When IrO2 (P42/mnm) (+1.2% biaxial strain in the (001) plane) is calculated with MACE-MPA-0 (machine-learned potential), the energy relative to the unstrained cell is 3.676 meV/atom and the mean in-plane stress, positive in tension is 4.322 GPa.

When Zr2N2S (P-3m1) (+3% biaxial strain in the (0001) plane, other dimensions held) is calculated with CHGNet 0.3.0 (machine-learned potential), the energy relative to the unstrained cell is 23.54 meV/atom and the mean in-plane stress, positive in tension is 7.044 GPa.

When ordered Mg0.5Zn0.5O (P-4m2, No. 115) (+2% biaxial strain in (100), no Poisson relaxation) is calculated with rigid-ion Morse (force field), the energy relative to the unstrained cell is 8.640 meV/atom and the mean in-plane stress, positive in tension is 5.578 GPa.

We ran DFT (PBE) on LaAuGe (P63mc, No. 186) (+1.5% biaxial strain in (0001), no Poisson relaxation) and found that its energy relative to the unstrained cell is 7.395 meV/atom and its mean in-plane stress, positive in tension is 3.034 GPa.